{"formula": "hydroxylated m-HfO2(001) at a bridging OH coverage of 7.6 nm⁻²", "case": "surface O atom (bonded to 2 Hf, and to Hf of the adsorbate; 0.6 Å below the adsorbate-free surface's top heavy atom; one of 2 alike) beside the adsorbed product of the step O-Hf(C5H5)(NMe2)2* + H2O → O-Hf(C5H5)(NMe2)(OH)* + HNMe2 (earlier: HfCp(NMe2)3 binds at O-H and loses NMe2 as HNMe2), coverage 0.95 per nm²", "xc": "r²SCAN+rVV10", "remark": "the product may have lower forms", "shortest O–Hf bond [Å]": 2.08, "maximum O–Hf bond length [Å]": 2.17, "oxygen–hafnium bond distance to the adsorbate [Å]": 2.10}